DFT results

Calculations on Li adatom on a free-standing GaSe monolayer containing a single top-layer Se vacancy with HSE06+rVV10 on r2SCAN+rVV10 geometries (remark: the same calculation in r2SCAN+rVV10 missed its lab check; a site away from the opening is lower) yield an E_ads at the most favorable site, referenced to the isolated atom, positive for binding of 2.14 eV and an energy at the most stable site relative to an adatom on the pristine sheet of -1.22 eV. With ωB97M-V//r2SCAN+rVV10 with a CCSD(T) cluster correction, we obtain for the reaction N-SiH(NMe2)2* + H → N-SiH(NMe2)(NMeCH2)* + H2 (hydrogen abstraction by a radical; following N-H* + SiH(NMe2)3 → N-SiH(NMe2)2* + HNMe2; the grafted Si is bonded to one NH of the surface) on β-Si3N4(0001) surface with 6.0 NH2/nm² and 6.0 NH/nm² (1.50 nm² cell) (remark: not checked against measurements) an Ea (relative to the adsorbed state) of 0.08 eV, a TS energy vs. separated reactants of 0.24 eV, a reverse activation energy from the adsorbed products of 0.75 eV and an Ea,overall incl. desorption (largest energy increase from any state to a later one) of 0.24 eV. With transition-state theory on ωB97M-V//r2SCAN+rVV10, we obtain for Mo(C6H6)2 adsorbed on a full inhibitor layer of (dimethylamino)trimethylsilane (bound by SiMe3(NMe2) + H* → SiC3H9* + C2H7N; 2.8 per nm²), less one molecule per cell, on a-SiO2 slab with 4.1 surface OH per nm² (1.45 nm² cell) (remark: not checked against measurements; a structure isn't fully relaxed; one patch of a glass that a learned potential made; the slab has a lower form; with estimated vibrations) an Arrhenius Ea for molecular desorption at 250 °C of 0.69 eV, a log10 of the first-order rate constant for molecular desorption in s⁻¹ at 150 °C of 8.2, a log10 of the first-order rate constant for molecular desorption in s⁻¹ at 250 °C of 9.8 and a log10 of the first-order rate constant for molecular desorption in s⁻¹ at 350 °C of 10.9. Calculations on the addition channel of the gas-phase WOF4 + NH3 reaction leading to W(NH2)(OH)F4 with ωB97X-D3(BJ) (ωB97X-V for some structures) yield an entropy change from separated reactants to the transition state on the singlet potential energy surface at 298 K and 1 bar of -137.0 J/(mol K) and a zero-point energy correction to the activation enthalpy from separated reactants (singlet pathway) of -3.4 kJ mol⁻¹.